{"formula": "Y3Au2Ag", "sg": "P4/mmm", "case": "neutral Ag vacancy (V_Ag), periodic cell with 24 atoms", "xc": "r2SCAN", "density of states within about 0.4 eV of the Fermi level [states/eV per atom]": 0.685}
{"formula": "SnMoS2Se2", "sg": "P1", "case": "Cl-on-S substitution (Cl_S) (site 1 of 4), 1/12 substitution", "xc": "PET-OMat-S (machine-learned potential)", "remark": "doubtful: it includes the strain energy of another functional's geometry", "substitution energy [eV]": -1.23}
{"formula": "Y6Si2CI6", "sg": "C2/m", "xc": "LDA", "formation energy [eV/atom]": -1.42}
{"formula": "LaAgMo2O8", "sg": "I-4", "xc": "HSE06", "theoretical band gap [eV]": 4.23}
{"formula": "A15 V3Sn", "case": "Pd-on-Sn substitution (Pd_Sn), 1/8 substitution", "xc": "MACE-MPA-0 (machine-learned potential)", "substitution energy [eV]": -0.23}
{"formula": "Nb2IrPd (1 1 0) surface", "sg": "P4/mmm", "case": "7.9 Å thick film", "xc": "HSE06", "density of states within about 0.2 eV of the Fermi level [states/eV per atom]": 0.589}
{"formula": "GaAl6NP6", "sg": "Cm", "case": "Cd-on-Al substitution (Cd_Al) (site 2 of 6), 1/18 substitution", "xc": "HSE06", "remark": "doubtful", "substitution energy [eV]": 2.58}
{"formula": "Ca6Sn2NF", "sg": "Fm-3m", "xc": "HSE06", "lattice constant a [Å]": 9.822, "density [g/cm³]": 3.581, "mean distance to the nearest neighbour [Å]": 2.603, "mean distance from Sn to its 12 nearest neighbours [Å]": 3.474}
{"formula": "Zr2Ti6Si7Ge", "sg": "Cm", "case": "neutral Ti vacancy (V_Ti) (site 4 of 5), periodic cell with 32 atoms", "xc": "LDA", "density of states within about 0.4 eV of the Fermi level [states/eV per atom]": 0.468}
{"formula": "InSb2Te4", "sg": "R-3m", "case": "sheet, 2 layers", "xc": "LDA", "work function [eV]": 4.78}
{"formula": "K2MoO3S", "sg": "C2/m", "case": "neutral S vacancy (V_S), relative to the pure elements, supercell of 28 atoms", "xc": "PBEsol", "formation energy [eV]": 3.09}
{"formula": "Sn2Se3Te", "sg": "Cc", "xc": "r²SCAN+D3(BJ)", "remark": "doubtful: it includes the strain energy of another functional's geometry", "formation energy [eV/atom]": -0.32}
{"formula": "LiN3 (11-20) surface", "sg": "R-3m", "case": "6.5 Å thick film", "xc": "sX-LDA", "electron affinity [eV]": 2.07}
{"formula": "ZrFe6Ge6", "sg": "P6/mmm", "case": "(10-11) surface, 3.8 Å film", "xc": "PBEsol", "remark": "not the ground state", "work function [eV]": 4.62}
{"formula": "Ti2Ir2Co2ZnAl", "sg": "P-4m2", "case": "neutral Al-on-Ti antisite (Al_Ti) (site 1 of 2), periodic cell with 32 atoms", "xc": "r2SCAN", "mean outward shift of the defect site's first shell of neighbours [Å]": -0.014, "largest shift of a host atom [Å]": 0.016}
{"formula": "SrRh2Sn2", "sg": "I4/mmm", "xc": "PBEsol", "elastic constant C33 [GPa]": 127.9, "elastic constant C44 [GPa]": 39.37, "Poisson's ratio (Hill average)": 0.305, "longitudinal speed of sound in a polycrystal [km/s]": 4.167, "transverse speed of sound in a polycrystal [km/s]": 2.205, "elastic Debye temperature [K]": 261.5}
{"formula": "CaHfIr", "sg": "P4/nmm", "xc": "r2SCAN", "formation energy [eV/atom]": -0.67}
{"formula": "1T-TiS2", "case": "Au-on-Ti substitution (Au_Ti), 1/9 substitution", "xc": "rVV10", "substitution energy [eV]": 5.33}
{"formula": "BaSc2O4", "sg": "I41/amd", "case": "Pb-on-Sc substitution (Pb_Sc), 1/8 substitution", "xc": "PET-OMat-S (machine-learned potential)", "substitution energy [eV]": 6.44}
{"formula": "CaThBr6", "sg": "Pmma", "case": "sheet, 2 layers", "xc": "HSE06+D3(BJ)", "remark": "doubtful: the cell may not be fully relaxed", "theoretical smallest direct gap [eV]": 3.311}
{"formula": "SrAgCu", "case": "(11-20)-cut slab, about 11 Å thick, with cadmium in place of the outermost silver", "xc": "BLYP", "theoretical band gap [eV]": 0.00}
{"formula": "TiSi (0 1 0) surface", "sg": "Cmcm", "case": "4.7 Å thick film", "xc": "HSE12s", "theoretical band gap [eV]": 0.00, "measured": "bulk TiSi (Pnma): band gap 0 eV (metallic, no gap)"}
{"formula": "stannite Cu2CdGeSe4 (1 0 0) surface", "case": "8.6 Å thick film", "xc": "PBEsol", "ionization energy [eV]": 5.49}
{"formula": "TiIr6Rh", "sg": "Fm-3m", "case": "Fe-on-Rh substitution (Fe_Rh), 1/4 substitution", "xc": "r2SCAN", "remark": "doubtful", "substitution energy [eV]": -0.14}